First-principles data

Formula	Case	Theory	Remark	Equilibrium defect charge for any Fermi-level position within the band gap of monolayer WSe2 [e]
an O vacancy with added N near the interface of amorphous Al2O3 on monolayer WSe2	1.7 Å into the amorphous Al2O3 from interface 1	HISS	one site in one model; shallow levels aren't counted	-1